alpha-cristobalite SiO₂ (101) surface carrying 4.9 × 10¹⁴ single silanols/cm², band of the Si-O stretch of OH bonded to Si (2 modes per cell) at the reacting site after the step Hf-O-H* + GaMe3 → Hf-O-GaMe2* + CH4 (earlier: HfCl4 binds at O-H and loses Cl as HCl, then H2O replaces the grafted group's Cl with OH, releasing HCl (three times)), slab model with a cell area of 1.6 nm² | PBEsol (remark: not checked against measurements; the product may have lower forms) | IR band intensity per simulation cell (electric field along the surface normal) 120 km/mol
oxidation of the Si-Si bond of SiH₂F-SiH₃ (Si cluster model) by peracetic acid(aq) with HF(aq), stepwise oxidation mechanism, with 3 additional explicit waters, etchant as a preformed complex at 1 M | ωB97M-V/C-PCM//B3LYP-D4 (remark: this method missed its lab check; the change with temperature is unreliable) | log10(k_Eyring/s⁻¹) per bond at 80 °C with 1 mol/L pre-associated etchant -1.6
alpha-calcium fluoride, Kᵢ | r2SCAN | dNN(K–F) at q = +1 2.40 Å
cubic Y2O3 (Ia-3), Ni on Y's site, on the Y site with 6 O neighbours at a mean 2.28 Å, net spin 1 μB at charge 0 and 2 μB at charge -1 | HISS | mass-weighted displacement ΔQ between charge states 0 and -1 2.91 amu^½ Å | largest single-atom relaxation between charge states 0 and -1 0.27 Å
HF-mediated hydrolysis of the Si–Br bond on halogen-etched silicon in aqueous media (cluster model: SiH₂(SiH₃)–Br), microsolvated by 3 extra waters, 1 mol/L etchant, associative route | ωB97M-V/SMD//B3LYP-D4 (remark: this method missed its lab check; another of the molecules may react from a side branch more easily; rough, as its top isn't a saddle) | ΔG‡ at 25 °C (maximum rise in G from the reactants or any prior minimum) 32.1 kJ/mol | log10 of the pseudo-first-order Eyring rate constant per bond in s⁻¹ at 25 °C and 1 mol/L etchant 7.2
body-centered tetragonal niobium dioxide (I4₁/a), Tiᵢ | HSE06 (remark: this charge state isn't settled) | dNN(Ti–O) at q = +5 2.04 Å | dNN(Ti–O) at q = +1 1.99 Å | dNN(Ti–O) at q = 0 2.06 Å
protolysis reaction ZrCl₄(g) + (CH₃)₃CNH₂(g) → Zr((CH₃)₃CNH)Cl₃(g) + HCl(g) | r2SCAN-D4//ωB97X-D3(BJ) (remark: the same calculation in ωB97M-V missed its lab check on transition metals' reaction enthalpies) | 298 K reaction enthalpy 63.6 kJ/mol
Co(CO)₃(NO)* dissociation to Co(CO)₃* and NO* on the Si-terminated CoSi₂(111) surface at a precoverage of 5.4 N nm⁻², periodic surface cell of 1.12 square nanometres | harmonic transition-state theory on rev-vdW-DF2 (remark: this method missed its lab check on clean surfaces' barriers; the surface itself rearranges; the layer rearranges into a higher form than its reference, and a lower one may exist; the layer has a lower arrangement that the search missed; the barrier may be too high, as the path starts above the reactants' lowest state; the saddle has no imaginary mode on a rigid slab; may include a further rebuilding of the surface; the layer is metastable) | log10 of the forward rate constant in s⁻¹ at 200 °C 5.5 | log10 of the forward rate constant in s⁻¹ at 300 °C 6.6 | log10 of the forward rate constant in s⁻¹ at 400 °C 7.4
β-Si₃N₄(0001) with NH₂ and NH coverages of 6.0 and 6.0 nm⁻², band of the bend of NH bonded to Ru and Si (the lower in wavenumber of 2 such; one mode per cell) at the reacting site after the step N-H* + RuCp2 → N-Ru(C5H5)* + CpH, slab model with a cell area of 1.5 nm² | r2SCAN+rVV10 (remark: such values missed their lab check in r2SCAN+rVV10; the product may have lower forms; less sure, as it couples to atoms that were held) | harmonic wavenumber 718 1/cm
IGZO (InGaZnO₄) (P2/m), N_O-Sn_In pair, cation-ordered cell, In site with 6 O neighbours (mean In–O 2.19 Å), O site with 1 Ga + 3 In neighbours (mean 2.15 Å), total moment 1 μB at q = +1 and 0 μB at q = 0 | r2SCAN (remark: the pair isn't bound at some charges; this method missed its lab check) | donor level (+1/0) above Ev 0.14 eV | donor level (+1/0) below Ec 1.65 eV
Ta₂AlC (P6₃/mmc), bound N–vacancy pair, with the vacancy on the Ta site,, nitrogen with 3 Al and 1 Ta in its coordination shell | r2SCAN (remark: not checked against measurements; a site further from the vacancy may bind it more) | interstitial N–vacancy binding energy without zero-point correction (positive = attractive) -0.72 eV | Eb of interstitial N to the vacancy (with ZPE, Eb > 0 for attraction) -0.72 eV
beta-gallium(III) oxide, Be_Ga-S_O pair, q = -1, Ga (4-fold) and O (3-fold) sites, Cs symmetry | PBEsol at r2SCAN's lattice | mean separation of the defect's beryllium atom from 3 neighbouring oxygen atoms 1.641 Å